Computed values

Within ωB97M-V/SMD//B3LYP-D4 with no outer waters, aqueous [Ag(NH2OH)(OH)] (linear, singlet, ligand bound by 1 amine N, protonated at O on N; ligand, in any protonation state: hydroxylamine) is found to have a WBI(Ag–N_amine) of 0.27 and a Wiberg bond order of the Ag–hydroxide bond of 0.33.
Within rev-vdW-DF2//r²SCAN+rVV10, the reaction N-H* + Ru(EtCp)2 → N-Ru(EtCp)* + EtCpH (Ru(EtCp)2 = bis(ethylcyclopentadienyl)ruthenium) at a full inhibitor layer of butyltrihydroxysilane (bound by Si(nBu)(OH)3 + NH2* → SiC4H11O3* + NH3; 3.4 per nm²), less one molecule per cell, on amorphous Si3N4 with 4.3 NH2 and 4.3 NH per nm² (1.16 nm² cell) (remark: not checked against measurements; its edge-sharing tetrahedra may be unusually reactive; one patch of a glass that a learned potential made; the reference layer relaxed to a lower form; the slab has a lower form) is found to have a reaction energy from the separated reactants to the adsorbed products of 1.79 eV.
wurtzite GaN with Zn on 12.5% of the cation sites and Si on 12.5% of the cation sites (stress-free, one quasi-random Ga36Zn6Si6N48 cell, uniform polarization reversal through the layered hexagonal structure) was studied in PBEsol (remark: the same calculation in r2SCAN+rVV10 missed its lab check; real films switch at far lower fields), where its intrinsic coercive field for forward switching, from the steepest slope of the energy path equals 40.3 MV/cm and its E_c (intrinsic, max. path slope, backward) equals 40.7 MV/cm.
Within HSE06, Cl on S's site in free-standing monolayer 1T-ZrS2 (remark: such sites, shapes and spins missed their lab check) is found to have a total spin moment, charge state +1 of 0.0 μB, a nearest-neighbor Cl–Zr distance in charge state +1 of 2.73 Å and a Cl Bader charge, charge state +1 of -0.72 e.
the surface reaction between RuCl2(CO)3* and AlH2* giving RuCl(CO)3* and AlH2Cl* on ruthenium (0001) was studied in harmonic transition-state theory on r²SCAN+rVV10//rev-vdW-DF2 (remark: the same calculation in rev-vdW-DF2 missed its lab check on barriers; the barrier may be too low, as DFT didn't follow the whole path), where its log10(k_f/s⁻¹) at 200 °C, per site at unit coverages equals 9.7, its log10(k_f/s⁻¹) at 300 °C, per site at unit coverages equals 10.2, its log10(k_f/s⁻¹) at 400 °C, per site at unit coverages equals 10.6 and its log10 of the reverse reaction rate per site in s⁻¹ at unit coverages and 300 °C equals -0.7.
the gas-phase dissociation RuMeF⁺ → RuF⁺ + CH3 was studied in ωB97M-V//ωB97X-D3(BJ) (remark: not checked against measurements), where its dissociation energy D_0 equals 2.24 eV.
Within r2SCAN, an interstitial Zn atom in α-AlF3 (R-3c) is found to have a net atomic charge of Zn from Bader analysis, defect charge state +2 of 1.55 e, a net atomic charge of Zn from Bader analysis, defect charge state +1 of 0.92 e and a net atomic charge of Zn from Bader analysis, defect charge state 0 of 0.26 e.
the cyclo[C(CHCH2)CHCHCHCH] surface species on rhodium (211) was studied in rev-vdW-DF2 (remark: this method missed its lab check), where its energy of formation from CH4(g) and H2(g) equals 4.82 eV.
An O-site vacancy adjacent to a N substitutional on O in polar orthorhombic HfO2 (Pca21) (minimum-energy geometry along the jump path) was studied in r2SCAN (remark: a rival form or path lies close; not checked against measurements), where its minimum eigenvalue of the elastic dipole tensor P(q = -1), electron chemical potential at the VBM (positive for a defect that expands the host) equals -1.1 eV, its P_2 (principal elastic dipole components ordered P_1 ≤ P_2 ≤ P_3, positive = expansive), q = -1, E_F = E_VBM equals -0.5 eV and its largest elastic dipole eigenvalue at charge -1, Fermi energy at the valence-band maximum (positive if the lattice expands) equals 4.2 eV.
Within r2SCAN, an O atom (bonded to 2 In and 1 Ga; 2.50 Å from the defect) at an O vacancy holding one H (charge +1; as H on metal; the missing O was bonded to 1 In and 2 Ga; nearest metals Ga at 1.8 Å, In at 2.0 Å, Ga at 2.7 Å, Zn at 3.2 Å and In at 3.3 Å) in amorphous phase of In-Ga-Zn-O with 2:1:1 cation stoichiometry (remark: such values missed their lab check; a learned potential made the glass; the sign means little, as η is near 1) is found to have a ¹⁷O quadrupolar coupling constant C_Q of -4.89 MHz and an asymmetry parameter η of the electric field gradient tensor of 1.
MoCl5 adsorbed on a full inhibitor layer of acetic acid (bound by AcOH + OH* → C2H3O2* + H2O; 3.4 per nm²) on amorphous SiO2 with 4.1 OH per nm² (1.45 nm² cell) was studied in transition-state theory on rev-vdW-DF2//r²SCAN+rVV10 (remark: not checked against measurements; one patch of a glass that a learned potential made; the slab has a lower form; with estimated vibrations), where its Arrhenius parameter E_a of molecular desorption at 400 °C equals 0.93 eV, its base-10 logarithm of the rate constant for desorption of the intact molecule in s⁻¹ at 250 °C equals 8.5, its base-10 logarithm of the rate constant for desorption of the intact molecule in s⁻¹ at 400 °C equals 10.6 and its base-10 logarithm of the rate constant for desorption of the intact molecule in s⁻¹ at 550 °C equals 11.8.
2H-WS2 (P63/mmc) with P on 1.56% of the S sites (5.7×10²⁰ cm⁻³) (bulk layered crystal, periodic array of neutral dopants, at the undoped r2SCAN+rVV10 lattice, no spin-orbit coupling) was studied in HSE06 on r²SCAN+rVV10 geometries (remark: not checked against measurements), where its energy of the conduction valley at 0.25 of the way from K to H relative to the band edge (undoped host) equals 0.119 eV and its change on doping in the energy of the conduction valley at 0.25 of the way from K to H relative to the band edge equals 0.000 eV.